compound	symmetry	system	functional	remark	result	lab value
rock-salt LiCl	Fm-3m	-	HSE06@PBE	-	calculated minimum vertical band gap 7.571 eV	band gap 9.4 eV (rock salt, mostly low-temperature values)
HfSnSiGeO8	Cmm2	-	DFT-PBEsol	-	bulk elastic modulus 234 GPa	-
ZnSr2N2	I4/mmm	Y_Sr, 1 in 10	DFT (r2SCAN)	-	unit-cell parameter a 3.818 Å; unit-cell parameter c 12.74 Å; average of the 5 shortest interatomic distances from the doping site 2.486 Å; relative change in mean atomic volume -2.598 %	-
WNbTe4	P-6m2	V_Te^0 (next to 3 Nb), 24-atom cell, from the pure elements	MACE-MPA-0 (machine-learned potential)	doubtful: it includes the strain energy of another functional's geometry	E_form 2.39 eV	-
AuPt	P4/mmm	-	DFT-PBEsol	-	cell volume per atom 15.9 A^3/atom	-
SiSn	Imm2	-	DFT-PBE	-	unit-cell parameter a 4.287 Å; b lattice parameter 7.423 Å; unit-cell parameter c 7.388 Å	-
Al5Co	-	slab cut parallel to the (001) plane, about 13 Å thick ({111} on the underlying cubic axes), with Ga for the outermost Al	DFT-PBEsol	-	vacuum work function 4.17 eV	-
AsSbSTe2	-	V_Sb^0 in a sheet, under +1.6% of biaxial strain in its plane, 35-atom cell	DFT (LDA)	-	out-of-plane distance between the outermost atoms 6.842 Å; average nearest-neighbor outward relaxation at the defect site 0.461 Å; largest displacement of a host atom 0.526 Å	-
ZnBe3O4 (110) surface	Amm2	5.1 Å film	DFT-PBE	-	electron affinity χ 3.18 eV	-
PbGeCl4	Pmn21	-	DFT-PBE	-	density 3.572 g cm⁻³; average nearest-neighbour interatomic distance 2.643 Å; unit-cell parameter a 4.135 Å; b lattice parameter 7.705 Å; mean Ge–neighbor distance (7 nearest neighbors) 2.991 Å	-
Heusler Ni2MnSb (110) surface	-	8.4 Å film	r2SCAN+rVV10	-	net magnetic moment μ 1.13 μB per atom	-
InSb	-	slab cut parallel to the (110) plane, about 9 Å thick	SCAN	-	calculated energy band gap 0.74 eV	-
CdPbTe2	R-3m	-	revTPSS	doubtful	DOS within ~0.4 eV of EF 0.121 states/eV per atom	-
Nb2Si3C5	Cm	V_C^0 (site 2 of 3), 30-atom cell, from the pure elements	PET-OMat-S (machine-learned potential)	-	E_form 0.83 eV	-
CsO	Immm	-	PBE+D3(BJ)	-	CBM effective mass 0.58 m₀	-
CoCu	P4/mmm	-	revTPSS	-	DOS within ~0.4 eV of EF 0.847 states/eV per atom; DOS spin polarization near EF -63.43 %; largest local magnetic moment (spin contribution) 1.784 μ_B	-